Computed values

Formula; Method; Smallest bond length between C of the adsorbate and Ru of the surface [Å]; Smallest bond length between H of the adsorbate and Ru of the surface [Å]; Longest carbon-hydrogen bond length in the adsorbate [Å]; C–C bond distance in the adsorbate [Å]
C2H5 on the (10-11) surface of ruthenium; rev-vdW-DF2; 2.17; 1.93; 1.17; 1.54